DFT results

Task: estimate the r2SCAN meta-GGA result for tetragonal Ba$_2$Pd$_4$ZnAs$_3$ (P$\bar{4}$m2).
Answer: unscreened Drude plasma frequency ħω_p 3.78 eV, minimum Drude plasma frequency over polarization directions 2.31 eV, lowest plasmon energy ħω_pl 12.40 eV, plasmonic FOM (−Re ε/Im ε) at 633 nm 0.66, solar energy absorption of an opaque layer 46 % and visible light transmittance of a 10 nm film 53 %

Task: estimate the r2SCAN+rVV10 result for monoclinic BaBiAs (C2/m).
Answer: unscreened Drude plasma frequency ħω_p 1.81 eV, minimum Drude plasma frequency over polarization directions 1.49 eV, lowest plasmon energy ħω_pl 11.16 eV, solar energy absorption of an opaque layer 58 %, visible light transmittance of a 10 nm film 39 % and hyperbolic bandwidth 0.00 eV

Q: What does r2SCAN+rVV10 give for tetragonal Y$_4$ScTe$_5$ (I4/mmm)?
A: The unscreened Drude plasma frequency ħω_p is 3.57 eV, the minimum Drude plasma frequency over polarization directions is 1.26 eV, the lowest plasmon energy ħω_pl is 16.01 eV, the plasmonic FOM (−Re ε/Im ε) at 633 nm is 0.02, the solar energy absorption of an opaque layer is 53 % and the visible light transmittance of a 10 nm film is 71 %.

Q: What does r2SCAN meta-GGA give for orthorhombic BaAg$_7$Al$_5$ (Imm2)?
A: The unscreened Drude plasma frequency ħω_p is 4.05 eV, the minimum Drude plasma frequency over polarization directions is 3.65 eV, the lowest plasmon energy ħω_pl is 8.69 eV, the plasmonic FOM (−Re ε/Im ε) at 633 nm is 0.63, the solar energy absorption of an opaque layer is 30 % and the visible light transmittance of a 10 nm film is 22 %.

Q: What does r2SCAN meta-GGA give for tetragonal Sr$_2$Pt$_3$Zn$_4$Sn (P$\bar{4}$m2)?
A: The unscreened Drude plasma frequency ħω_p is 4.54 eV, the minimum Drude plasma frequency over polarization directions is 2.82 eV, the lowest plasmon energy ħω_pl is 12.30 eV, the plasmonic FOM (−Re ε/Im ε) at 633 nm is 0.33, the solar energy absorption of an opaque layer is 36 % and the visible light transmittance of a 10 nm film is 26 %.

Task: estimate the r2SCAN meta-GGA result for YMgIr4 (F-43m).
Answer: unscreened Drude plasma frequency ħω_p 3.50 eV, lowest plasmon energy ħω_pl 9.85 eV, plasmonic FOM (−Re ε/Im ε) at 633 nm 0.28, solar energy absorption of an opaque layer 32 %, visible light transmittance of a 10 nm film 10 % and mean interband ε″ (800–2500 nm) 61

Task: estimate the r2SCAN meta-GGA result for Mg3PdGa3Si2 (P-62m).
Answer: unscreened Drude plasma frequency ħω_p 4.65 eV, minimum Drude plasma frequency over polarization directions 4.22 eV, lowest plasmon energy ħω_pl 15.18 eV, solar energy absorption of an opaque layer 39 %, visible light transmittance of a 10 nm film 13 % and hyperbolic bandwidth 0.00 eV

Q: What does r2SCAN meta-GGA give for B2 MnNi (Pm$\bar{3}$m)?
A: The unscreened Drude plasma frequency ħω_p is 6.28 eV, the lowest plasmon energy ħω_pl is 7.68 eV, the plasmonic FOM (−Re ε/Im ε) at 633 nm is 0.16, the solar energy absorption of an opaque layer is 43 %, the visible light transmittance of a 10 nm film is 35 % and the mean interband ε″ (800–2500 nm) is 9.2.

Task: estimate the r2SCAN+rVV10 result for rhombohedral MgIn$_4$SnSe$_8$ (R3m).
Answer: unscreened Drude plasma frequency ħω_p 2.00 eV, minimum Drude plasma frequency over polarization directions 1.94 eV, lowest plasmon energy ħω_pl 15.63 eV, interband absorption onset energy 0.34 eV, solar energy absorption of an opaque layer 75 % and visible light transmittance of a 10 nm film 67 %

Q: What does r2SCAN meta-GGA give for Hf2NiPdCu2In2 (P-4m2)?
A: The unscreened Drude plasma frequency ħω_p is 3.90 eV, the minimum Drude plasma frequency over polarization directions is 3.77 eV, the lowest plasmon energy ħω_pl is 13.47 eV, the plasmonic FOM (−Re ε/Im ε) at 633 nm is 0.12, the solar energy absorption of an opaque layer is 49 % and the visible light transmittance of a 10 nm film is 36 %.

Task: estimate the r2SCAN meta-GGA result for rhombohedral Y$_4$Rh$_2$Pd (R$\bar{3}$m).
Answer: unscreened Drude plasma frequency ħω_p 4.07 eV, minimum Drude plasma frequency over polarization directions 3.95 eV, lowest plasmon energy ħω_pl 11.32 eV, plasmonic FOM (−Re ε/Im ε) at 633 nm 0.26, solar energy absorption of an opaque layer 45 % and visible light transmittance of a 10 nm film 34 %

Task: estimate the r2SCAN meta-GGA result for tetragonal Mo$_2$MnSnN (P4/mmm).
Answer: unscreened Drude plasma frequency ħω_p 4.31 eV, lowest plasmon energy ħω_pl 19.15 eV, plasmonic FOM (−Re ε/Im ε) at 633 nm 0.11, solar energy absorption of an opaque layer 39 %, visible light transmittance of a 10 nm film 22 % and hyperbolic bandwidth 0.00 eV

Task: estimate the r2SCAN meta-GGA result for tetragonal Pt$_5$AlP (P4/mmm).
Answer: unscreened Drude plasma frequency ħω_p 3.09 eV, minimum Drude plasma frequency over polarization directions 2.86 eV, lowest plasmon energy ħω_pl 18.86 eV, solar energy absorption of an opaque layer 41 %, visible light transmittance of a 10 nm film 13 % and hyperbolic bandwidth 0.00 eV

Task: estimate the r2SCAN meta-GGA result for CaNiSi (P21/c).
Answer: unscreened Drude plasma frequency ħω_p 2.57 eV, minimum Drude plasma frequency over polarization directions 2.00 eV, lowest plasmon energy ħω_pl 14.11 eV, plasmonic FOM (−Re ε/Im ε) at 633 nm 0.07, solar energy absorption of an opaque layer 45 % and visible light transmittance of a 10 nm film 30 %

Q: What does r2SCAN meta-GGA give for LaFe4B (P6/mmm)?
A: The unscreened Drude plasma frequency ħω_p is 2.96 eV, the minimum Drude plasma frequency over polarization directions is 2.55 eV, the lowest plasmon energy ħω_pl is 9.01 eV, the solar energy absorption of an opaque layer is 42 %, the visible light transmittance of a 10 nm film is 20 % and the hyperbolic bandwidth is 0.00 eV.

Task: estimate the r2SCAN meta-GGA result for cubic MnFeRuGe (F$\bar{4}$3m).
Answer: unscreened Drude plasma frequency ħω_p 3.25 eV, lowest plasmon energy ħω_pl 20.86 eV, solar energy absorption of an opaque layer 45 %, visible light transmittance of a 10 nm film 22 % and mean interband ε″ (800–2500 nm) 35